Simulation summary

compound  symmetry  system  theory  remark  result  expt.
Mo3Ir2Cu3  R32  neutral Cu vacancy, 32-atom simulation cell  r²SCAN  -  mean outward displacement of first-shell atoms from the defect site -0.029 angstrom; greatest distance moved by any host atom 0.199 angstrom  -
Ba4Au3  -  (10-11) thin film, ≈9 Å thick, Ba → La substitution at the outermost Ba sites  PBEsol  -  average nearest-neighbor distance 3.100 angstrom; distance between the outermost atomic planes 8.267 angstrom; minimum distance d_min from a substitution site to any atom in the rest of the slab 2.983 angstrom  -
Ga4Ta3NbO16  C2  -  PBEsol  -  calculated band gap E_g 3.31 eV  -
MgCuS2  P3m1  (11-20) surface, 7.6 Å thick film  LDA  -  density of states within about 0.2 eV of the Fermi energy 0.557 states/eV per atom  -
Ta5WSn2  P-4m2  -  r2SCAN-L  -  ΔE_f 0.01 eV/atom  -
In5GaAs6  P3m1  P substituting for As (site 6 of 6), substituted fraction x = 1/18  SevenNet-0 (machine-learned potential)  -  ΔE_sub 0.00 eV  -
La2Pt3InGa4  C222  Pb substituting for Ga (site 1 of 3), substituted fraction x = 1/12  PBEsol  -  density of states within about 0.4 eV of the Fermi energy 0.532 states/eV per atom  -
Ra2Sn  Fm-3m  (111) surface, 9.8 Å thick film  HSEsol  -  E_vac − E_VBM 2.25 eV  -
CoCu6  R-3m  -  PET-OMat-S (machine-learned potential)  -  compression modulus 150 GPa  -
Cd2Zn2S3Se  Amm2  neutral Se vacancy, 32-atom host supercell, chemical potentials taken from the elemental phases  r2SCAN+rVV10  -  defect formation energy 2.76 eV  -
Ta5Si3  Fmmm  Mn substituting for Si (10-fold site), substituted fraction x = 1/12  HSE06  doubtful: it includes the strain energy of another functional's geometry  ΔE_sub 2.27 eV  -
PbCd3Se4  I-42m  -  HSE06  -  calculated band gap E_g 1.83 eV  -
MoW7N8  Imm2  -  BEEF-vdW  -  density of states within about 0.4 eV of the Fermi energy 0.348 states/eV per atom  -
UPt4B  P6/mmm  Cu substituting for Pt (next to 2 B), 12.5% Cu-doped  MGGAC  -  density of states within about 0.4 eV of the Fermi energy 0.538 states/eV per atom; spin polarisation in the vicinity of the Fermi level 40.18 %; total spin magnetic moment of the cell 5.905 Bohr magnetons; largest local magnetic moment (spin contribution) 2.746 Bohr magnetons  -
α-P3N5  C2/c  Sn substituting for P (site 1 of 2), 1 in 12  r2SCANh  -  calculated widest DOS gap near the Fermi level E_F 4.060 eV; calculated HOMO-LUMO gap 0.460 eV; total spin magnetic moment of the cell 1 Bohr magnetons; largest local magnetic moment (spin contribution) 0.236 Bohr magnetons  P3N5 (amorphous): optical gap 5.1 eV (film, approximate value)
PdAuCuSn2  P3m1  (11-20) surface, 8.8 Å thick film  N12  -  workfunction 4.13 eV  -
Sc3GaN  Pm-3m  neutral N on the Ga site, 35-atom simulation cell  r²SCAN  -  mean outward displacement of first-shell atoms from the defect site 0.023 angstrom; greatest distance moved by any host atom 0.103 angstrom  -
TaW2Mo  F-43m  (110) surface, 11.2 Å thick film  r²SCAN  -  average nearest-neighbor distance 2.708 angstrom; height difference between the highest and lowest nuclei in the film 9.030 angstrom; minimum atomic pair distance r_min 2.649 angstrom  -
Cs2LiSb  Cmcm  (010) surface, 13.1 Å thick film  r²SCAN  -  electron affinity 2.28 eV  -
Sc2HfB6  P6/mmm  -  r²SCAN  -  lattice parameter a 5.438 angstrom; lattice parameter c 3.505 angstrom  -
Hf3CSb  Cmcm  (100) surface, 3.5 Å film  HSE06  -  workfunction 3.40 eV  -
Pt2B  P6_3/mmc  Sb substituting for Pt, substituted fraction x = 1/16  MACE-MPA-0 (machine-learned potential)  -  ΔE_sub 1.06 eV  -
BiTeSe4  P2/m  sheet, 1 layer  r2SCAN+D3(BJ)  -  calculated band gap E_g 0.00 eV  -
ScPd2Ga  Fm-3m  (110) surface, 6.7 Å thick film  HSE06  -  density of states within about 0.2 eV of the Fermi energy 0.524 states/eV per atom  -